DFT results

Task: estimate the r2SCAN+rVV10 result for orthorhombic In$_5$Ga$_2$Bi$_2$ (Cmce, No. 64).
Answer: nearest-neighbour spacing d(Ga–Ga) 2.62 angstrom, nearest-neighbour In–Ga distance 2.95 angstrom and nearest-neighbour In–Bi distance 3.16 angstrom

Task: estimate the r2SCAN+rVV10 result for rhombohedral NaGaSn$_2$Br$_6$ (R3, No. 146).
Answer: nearest-neighbour Sn–Br distance 2.81 angstrom, nearest-neighbour Na–Br distance 2.94 angstrom and nearest-neighbour Ga–Br distance 3.09 angstrom

Q: What does DFT (r2SCAN) give for tetragonal V$_4$Co$_5$As$_5$ (I$\bar{4}$, No. 82)?
A: The nearest-neighbour V–Co distance is 2.28 angstrom and the nearest-neighbour Co–As distance is 2.31 angstrom.

Task: estimate the DFT (r2SCAN) result for orthorhombic Pd$_6$Cu$_5$Sn (Cmmm, No. 65).
Answer: nearest-neighbour Pd–Cu distance 2.58 angstrom and nearest-neighbour Pd–Sn distance 2.65 angstrom

Task: estimate the DFT (r2SCAN) result for cubic CaAu$_7$ (Fm$\bar{3}$m, No. 225).
Answer: nearest-neighbour spacing d(Au–Au) 2.96 angstrom and nearest-neighbour Ca–Au distance 2.96 angstrom

Task: estimate the DFT (r2SCAN) result for Bi2O3 (P21/c).
Answer: nearest-neighbour Bi–O distance 2.10 angstrom

Task: estimate the DFT (r2SCAN) result for tetragonal KNa$_2$TaO$_4$ (I$\bar{4}$2m, No. 121).
Answer: nearest-neighbour Ta–O distance 1.86 angstrom, nearest-neighbour Na–O distance 2.29 angstrom and nearest-neighbour K–O distance 2.81 angstrom

Q: What does r2SCAN+rVV10 give for orthorhombic Cs$_3$CrS$_3$ (Cmce, No. 64)?
A: The nearest-neighbour Cr–S distance is 2.26 angstrom and the nearest-neighbour Cs–S distance is 3.40 angstrom.

Task: estimate the r2SCAN+rVV10 result for rhombohedral K$_3$Ac$_3$PuSe$_8$ (R$\bar{3}$m, No. 166).
Answer: nearest-neighbour Pu–Se distance 2.86 angstrom, nearest-neighbour Ac–Se distance 3.10 angstrom and nearest-neighbour K–Se distance 3.33 angstrom

Q: What does DFT (r2SCAN) give for Ba2Mg12Sn7 (P-3)?
A: The nearest-neighbour Mg–Sn distance is 2.86 angstrom and the nearest-neighbour Ba–Sn distance is 3.64 angstrom.

Q: What does r2SCAN+U give for monoclinic Cs$_2$PuV$_3$F$_{12}$ (C2/m, No. 12)?
A: The nearest-neighbour V–F distance is 1.99 angstrom, the nearest-neighbour Pu–F distance is 2.27 angstrom and the nearest-neighbour Cs–F distance is 3.08 angstrom.

Q: What does DFT (r2SCAN) give for AgCu(BF4)2 (P-3m1)?
A: The nearest-neighbour B–F distance is 1.39 angstrom, the nearest-neighbour Cu–F distance is 2.23 angstrom and the nearest-neighbour Ag–F distance is 2.55 angstrom.